Calculated properties

* NH4Mg(HSO4)(SO4)·2H2O in P-1: HSE calculated direct band gap 7.50 eV, calculated E_g (with SOC) 7.46 eV
* IrMn2Ba3O9 in R-3m: r²SCAN+U m_e* 4.40 m0
* Li2UO3 in Cmmm: r²SCAN+U m_e* 5.10 m0
* Ba4SrIn5Sn in P-6m2: r²SCAN interband ε_2 at 3 eV 13, interband ε_2 at 5 eV 4.2
* Sn2Ag2Ba in I4/mmm: r²SCAN Fermi-level density of states 0.35 per eV per atom
* AlLi2F5 in Cmcm: r²SCAN heat of formation -3.52 eV/atom
* ZnMgSi2P4 in I-4: r²SCAN shifted to the HSE06 gap RI at 589 nm (polarization ⊥ c) 3.16, refractive index n in the crystallographic c direction at λ = 589 nm 3.18
* C9H16B9NO in P-1: HSE calculated energy band gap 3.83 eV
* C6H14ClGdN10O7 in P-1: r²SCAN+rVV10 electron occupation of the 3p subshell per chlorine atom 5.6, Cl 3p-band center vs. VBM (occupied states) -1.33 eV
* Ag5LiBr2Cl4 in Amm2: HSE calculated direct band gap 2.53 eV, calculated E_g (with SOC) 2.50 eV
* LiNaS in P4/nmm: r²SCAN with spin–orbit coupling spin-splitting energy ΔE (VB) 0.00 meV, linear-in-k valence-band spin-splitting parameter 0.00 eV Å, energy separation of the spin-split conduction bands 0.00 meV, conduction-band spin-splitting coefficient α 0.00 eV Å
* RbNbV2O8 in Pnma: r²SCAN d_NN(V–O) 1.61 Å, d_NN(Nb–O) 1.97 Å, d_NN(Rb–O) 2.91 Å
* K2GePoO6 in R3: HSE calculated direct band gap 3.03 eV, calculated E_g (with SOC) 2.94 eV, calculated SOC-corrected minimum direct gap 3.05 eV
* Pt3Ge in I4/mcm: r²SCAN ρ 17.9 g cm⁻³
* Fe2CaP2 in I4/mmm: r²SCAN solar absorptance of an opaque sample 49 %, daylight transmittance of a 10 nm film 25 %, mean imaginary dielectric constant ε₂ due to interband transitions at wavelengths of 800 to 2500 nm 24
* Ga3Pd2Y in Cmcm: r²SCAN volume 17.7 A^3/atom
* Cs2PaI5Br in I4mm: r²SCAN+rVV10 magnitude of the Pa spin magnetic moment with spin-orbit coupling 0.91 μB
* Sc4As3P in Cmmm: r²SCAN average QTAIM charge of Sc 1.69 e, average QTAIM charge of As -1.66 e, average QTAIM charge of P -1.76 e
* TeSe2 in P-3m1: r²SCAN+rVV10 effective mass of conduction electrons within the a–b plane 0.098 m0, c-axis electron effective mass 0.10 m0
* CoReB in Pnma: r²SCAN Fermi-level density of states 0.62 per eV per atom
* tin(IV) sulfite in P2_1/c: r²SCAN d_NN(S–O) 1.53 Å, d_NN(Sn–O) 2.05 Å
* Cd4Rb3F12 in Im-3m: r²SCAN electron occupation of the 4p subshell per rubidium atom 6.0, band center ε_4p − E_F of occupied Rb states -7.57 eV, electron occupation of the 4d subshell per cadmium atom 9.9, band center ε_4d − E_F of occupied Cd states -5.32 eV, electron occupation of the 2p subshell per fluorine atom 5.8, band center ε_2p − E_F of occupied F states -1.84 eV
* Pb2Lu in I4/mmm: r²SCAN unscreened Drude plasma frequency ħω_p 7.02 eV, minimum unscreened plasma energy over polarizations 6.36 eV, lowest volume plasmon energy E_p 13.33 eV, plasmonic quality factor −ε_1/ε_2 at 633 nm 0.79, solar absorptance of an opaque sample 27 %, daylight transmittance of a 10 nm film 21 %
* Ba2NpTaO6 in C2/m: r²SCAN+U electron occupation of the 5d subshell per tantalum atom 2.4, Ta 5d-band center vs. VBM (occupied states) -6.12 eV, electron occupation of the 2p subshell per oxygen atom 5.0, O 2p-band center vs. VBM (occupied states) -4.71 eV